Li2HOI in Pnma, (001) surface, 13.0 Å film by r2SCAN -> surface formation energy 0.24 J/m²
SrSnS2 in P21/c, (010) surface, 11.7 Å film by PBEsol -> surface formation energy 0.29 J/m²
ZnAl2 in Immm, (001) slab, 4.2 Å thick film by MACE-MPA-0 (machine-learned potential) -> surface formation energy 0.93 J/m²
orthorhombic nickel germanide, (100) slab, 5.3 Å thick film by LDA -> surface formation energy 1.96 J/m²
CoCu2 in Fm-3m, (311) slab, 4.9 Å thick film by PBEsol -> surface formation energy 0.47 J/m²
NbMo5 in P2/m, (100) slab, 5.5 Å thick film by r2SCAN -> surface formation energy 3.32 J/m²
HfZrCN in P3m1, (11-20) slab, 6.4 Å thick film by PBEsol -> surface formation energy 3.05 J/m²
Ti3Cr2N5 in C2/m, (100) slab, 17.0 Å thick film by PET-OMat-S (machine-learned potential) -> surface formation energy 2.25 J/m²
ordered Sn0.5Ge0.5Te in Cm, (010) slab, 8.6 Å thick film by PBEsol -> surface formation energy 0.32 J/m²
Mg2LaNi in Cmcm, (001) slab, 16.5 Å thick film by LDA (remark: doubtful: it includes the strain energy of another functional's geometry) -> surface formation energy 1.07 J/m²
ZnTe in F-43m, (110) surface, 10.9 Å film by Stillinger-Weber (force field) -> surface formation energy 0.72 J/m² [measured: surface energy = 0.56 J/m² ((110) face, fracture energy, fracture experiments)]
Ti2AlC MAX phase in P63/mmc, (11-20) surface, 6.1 Å film by PET-OMAD-S (machine-learned potential) -> surface formation energy 2.53 J/m²
cubic titanium carbide, (001) slab, 6.4 Å thick film by PBEsol -> surface formation energy 1.93 J/m² [measured: TiC (Fm-3m): mean surface energy = 1.19 J/m² (face)]
iron (Fe) in Fm-3m, (001) slab, 8.5 Å thick film by PBE (remark: doubtful: it includes the strain energy of another functional's geometry) -> surface formation energy 3.58 J/m² [measured: Fe (phase not stated): mean surface energy = 1.95 J/m² (crystal-vapor)]
TaNbO5 in P21/m, (010) slab, 9.6 Å thick film by PBE (remark: doubtful: it includes the strain energy of another functional's geometry) -> surface formation energy 0.67 J/m²
Zr2Au in I4/mmm, (100) slab, 5.0 Å thick film by r2SCAN -> surface formation energy 1.88 J/m²
VMoC2 in R-3m, (10-10) slab, 4.3 Å thick film by PET-OMAD-S (machine-learned potential) -> surface formation energy 3.14 J/m²
nickel oxide (NiO) in Fm-3m, (001) slab, 4.2 Å thick film by RPBE (remark: not the ground state; doubtful: it includes the strain energy of another functional's geometry) -> surface formation energy 0.47 J/m²
Ti4CN3 in C2/m, (010) slab, 6.0 Å thick film by r2SCAN (remark: doubtful: it includes the strain energy of another functional's geometry) -> surface formation energy 3.22 J/m²
L10 NiCu, (110) slab, 14.0 Å thick film by r2SCAN (remark: doubtful: it includes the strain energy of another functional's geometry) -> surface formation energy 2.16 J/m²
ordered W0.5Mo0.5Si2 in C2/m, (100) slab, 7.8 Å thick film by RPBE -> surface formation energy 2.30 J/m²
Ta2O5 in Cmmm, (010) surface, 13.0 Å film by PBE (remark: doubtful: it includes the strain energy of another functional's geometry) -> surface formation energy 0.58 J/m²
thortveitite-type indium germanate in C2/m, (110) slab, 15.7 Å thick film by MACE-MPA-0 (machine-learned potential) -> surface formation energy 0.75 J/m²
TiMo in Cmmm, (010) surface, 13.8 Å film by LDA -> surface formation energy 2.53 J/m²
Ge4Si3C in Cm, (010) slab, 5.6 Å thick film by LDA (remark: doubtful: it includes the strain energy of another functional's geometry) -> surface formation energy 1.04 J/m²
TaMo in Cmmm, (100) slab, 11.2 Å thick film by PBEsol -> surface formation energy 3.56 J/m²
ScZnAlO4 in R3m, (11-20) slab, 6.4 Å thick film by SevenNet-l3i5 (machine-learned potential) -> surface formation energy 1.07 J/m²
Ru3Co in Imm2, (100) slab, 4.0 Å thick film by PBEsol -> surface formation energy 3.38 J/m²
lithium niobite (LiNbO2), (11-20) slab, 5.7 Å thick film by MACE-MPA-0+D3(BJ) (machine-learned potential) -> surface formation energy 1.98 J/m²
ordered Ta0.5Nb0.5C in P-6m2, (11-20) slab, 5.6 Å thick film by r2SCAN -> surface formation energy 2.24 J/m²
rutile HfO2 in P42/mnm, (110) surface, 13.5 Å film by SevenNet-0 (machine-learned potential) -> surface formation energy 0.97 J/m²
VWMoSi6 in Fmm2, (100) slab, 4.5 Å thick film by PBE -> surface formation energy 2.08 J/m²